Computed values

Ru$_2$IrCo (I4/mmm, No. 139); SevenNet-l3i5 (machine-learned potential); softest optical mode frequency at q = 0 (negative if unstable): 110.1 1/cm